Calculated properties

## NiSi [No. 62], pair of off-center substitutional C atoms on Ni sites, MnP type structure, 96-site supercell, 5.11 Å apart, on lattice sites 4.08 Å apart, sharing no host neighbours, each C beside 4 Si and 1 Ni
DFT (r2SCAN) results
excess relaxation volume of the pair over the two separated defects combined: 0.2 Å^3
maximum displacement d$_{max}$ of the host atoms: 0.63 Å
Bader charge on C (lower of 2 distinct values): -2.54 e
C QTAIM charge (higher of 2 unique values): -2.52 e
minimum C-Si distance: 1.89 Å
C displacement from the ideal lattice site (smaller of 2 distinct values): 0.90 Å

## tetragonal SrTiO3 [I4/mcm], Al on Ti's site next to a vacancy of O, charge +1, on the O site with 2 Ti at 1.96 Å and 4 Sr at 2.76 Å, atom: O with 1 Al at 1.78 Å, 1 Ti at 1.93 Å and 4 Sr at 2.75 to 2.80 Å, 1.8 Å from the defect
r2SCAN ΔSCF results
remark: such values missed their lab check
O 1s XPS chemical shift vs. the equivalent site in the defect-free crystal: 0.40 eV
O 1s XPS chemical shift vs. the mean of all oxygen sites in the defect-free crystal: 0.41 eV
initial-state O 1s binding-energy shift with respect to the corresponding site in the pristine crystal: -0.03 eV
final-state term of the O 1s CLS (referenced to the equivalent site in the defect-free bulk): 0.43 eV